[PBEsol on HSE06 geometries] SiO2 on 4H-SiC(11-20), Si vacancy (charge -3; spin moment 1 μB; 5.3 Å into the 4H-SiC from the interface; nearest its centre are C at 2.0 Å, C at 2.0 Å and C at 2.1 Å) in a stack (remark: atoms' shifts narrowly missed their lab check; one small model of the interface): defect-induced chemical shift of the carbon 1s binding energy (initial state, one atom, lower-valued of 2 environments at 2.0 Å from the defect centre) = -2.58 eV, defect-induced C 1s core-level binding energy shift (initial-state approximation, single atom at 2.0 Å from the defect centre, higher-valued of 2 groups there) = -2.46 eV, defect-induced chemical shift of the carbon 1s binding energy (initial state, one atom, lower-valued of 2 environments at 2.1 Å from the defect centre) = -2.65 eV, defect-induced C 1s core-level binding energy shift (initial-state approximation, single atom at 2.1 Å from the defect centre, higher-valued of 2 groups there) = -1.21 eV, defect-induced Si 2p BE shift without final-state effects (mean of 7 atoms 3.0 Å from the defect center) = -1.43 eV, defect-induced chemical shift of the silicon 2p binding energy (initial state, one atom, 3rd highest value among 3 environments at 3.1 Å from the defect centre) = -1.65 eV